Computed values

1. germanium (100)-(2×1) surface whose dimers each carry one OH and one H, with OH always on the same side of the row, etch step (*Ge)2(*GeH)Ge(OH) + HF(g) → (*Ge)2(*GeH)GeF + H2O(g) (HF replacing OH), at the Ge initially bonded to O at 1.80 Å and to Ge at 2.44, 2.45 and 2.52 Å, breaking its 1.80 Å bond, 1.28 nm² cell: HSE06-D3(BJ)//r2SCAN+rVV10 (remark: not checked against measurements) reactant adsorption energy (negative if bound) -0.74 eV, relative energy of the separated products (separated reactants = 0) -0.22 eV, adsorbed product complex energy with respect to the isolated reactants -0.73 eV, desorption energy of the gas-phase product 0.51 eV
2. otherwise H-covered InN(0001), reaction H2O(g) + C2H5* → OH* + C2H6(g) (exchange with a surface group; the molecule's H atom bonds to the surface group's C atom, and the rest of the molecule stays on the surface) at a surface In atom, H on three top atoms in four, a neighbouring In bears H, 1.30 nm² cell: RPBE//r2SCAN+rVV10 (remark: not checked against measurements) adsorption energy before reaction (negative if bound) -0.56 eV, reaction energy after desorption of the gaseous product, relative to the separated reactants -1.01 eV, product-complex energy relative to the separated reactants (products adsorbed, not yet desorbed) -0.79 eV, desorption energy of the gaseous product -0.22 eV
3. fluorinated anatase TiO2(001) with 4.7 terminal F per nm², etch step *TiF + HCl(g) → *TiF-Cl + H (on 1 O) (HCl splitting its H-Cl bond), 1.28 nm² surface cell: RPBE//r2SCAN+rVV10 (remark: not checked against measurements) adsorption energy before reaction (negative if bound) 0.37 eV, ΔE from the separated reactants to the product 0.04 eV
4. Si0.5Ge0.5(100)-2×1 with one H saturating the dangling bond of each dimer atom, etch step (*GeH)(*Si)2SiH + H2O2(g) → (*Si)2SiH(OH) + *GeH(OH) (H2O2 breaking the Si-Ge dimer bond), central Si, starting bonds to H/Si/Si/Ge = 1.49/2.35/2.36/2.46 Å, dissociation of the 2.46 Å bond, 1.22 nm² per cell: r2SCAN+rVV10 (remark: not checked against measurements; one random arrangement of the alloy) reactant adsorption energy (negative if bound) -0.27 eV, reaction energy ΔEr (product relative to isolated reactants) -4.68 eV